Calculated properties

Bi<sub>2</sub>Te<sub>3</sub>, freestanding sheet, uniaxial strain ε<sub>xx</sub> = +1%, x ∥ shortest lattice vector
functional: RPBE+D3
electron affinity: 4.3 eV

BaSn3O4, sheet, on the lattice of PbSn3O4
functional: PBEsol
remark: doubtful
electron affinity: 3.7 eV

SnGeS<sub>2</sub>, freestanding sheet
functional: LDA
electron affinity: 4.1 eV

ScBiSeTe<sub>2</sub>, freestanding sheet
functional: HSEsol
electron affinity: 4.5 eV

Sb4S3Se3, sheet, +2% biaxial strain in its plane
functional: PBE
remark: doubtful
electron affinity: 4.8 eV

Ge3S5Se, sheet, on the lattice of Sn3S5Se
functional: PBE
remark: doubtful
electron affinity: 5.9 eV

Bi1 Ge1 Sb1 Te4, two-dimensional structure
functional: PBEsol
remark: doubtful
electron affinity: 4.3 eV

SnPtS4, sheet, +2% uniaxial strain along a shortest lattice vector
functional: PBEsol
electron affinity: 4.9 eV

Sn<sub>2</sub>SSe, freestanding sheet
functional: HSE06
electron affinity: 3.1 eV

Ga<sub>2</sub>SeS, freestanding sheet, under an in-plane biaxial strain of +2%
functional: PBE
electron affinity: 4.3 eV

Ge2BiSb3Te8, sheet, +2.25% biaxial strain in its plane
functional: PW91
remark: doubtful
electron affinity: 4.6 eV

Bi<sub>2</sub>Sb<sub>4</sub>Se<sub>3</sub>Te<sub>6</sub>, freestanding sheet, under an in-plane biaxial strain of +4%
functional: HSE06
electron affinity: 5.0 eV

Sn<sub>5</sub>CdO<sub>6</sub>, freestanding sheet
functional: TPSS
remark: doubtful
electron affinity: 3.1 eV

Bi<sub>3</sub>SbTe<sub>6</sub>, freestanding sheet
functional: PBEsol
electron affinity: 4.4 eV

NaSbSeTe, freestanding sheet, uniaxial strain ε<sub>xx</sub> = -2.4%, x ∥ shortest lattice vector
functional: rev-vdW-DF2
electron affinity: 4.5 eV

NbSeSI<sub>2</sub>, freestanding sheet
functional: PBE
electron affinity: 3.8 eV

Ti4N4Cl3Br, sheet
functional: PBEsol
remark: doubtful
electron affinity: 5.9 eV

Cd<sub>2</sub>Mg<sub>2</sub>I<sub>5</sub>Cl<sub>3</sub>, freestanding sheet
functional: LDA
electron affinity: 4.0 eV

GeSe, freestanding sheet, under an in-plane biaxial strain of +3%
functional: AM05
electron affinity: 3.6 eV

GaIn<sub>3</sub>Se<sub>3</sub>S, freestanding sheet, under an in-plane biaxial strain of -1.5%
functional: HSE06@PBE
electron affinity: 3.8 eV

GaTe, freestanding sheet
functional: SCAN
electron affinity: 3.7 eV

In<sub>6</sub>TeS<sub>5</sub>, freestanding sheet
functional: r2SCAN+rVV10
remark: doubtful
electron affinity: 4.2 eV

Cd<sub>2</sub>SSe, freestanding sheet
functional: PBE
remark: doubtful
electron affinity: 4.5 eV

TiHfS<sub>2</sub>Se<sub>2</sub>, freestanding sheet, under an in-plane biaxial strain of -1.6%
functional: revTPSS
electron affinity: 5.5 eV